| crystal | space group | method | result |
|---|---|---|---|
| PtSn | Pm-3m | PBEsol | polycrystalline longitudinal elastic wave velocity v_l 3.232 km s⁻¹ |
| MnCo4Ga3 | P4/mmm | PBEsol+DMFT | maximum long-time d-shell magnetic moment in the paramagnetic phase 3.278 μ_B; instantaneous d-shell moment (maximum over sites) 3.494 μ_B |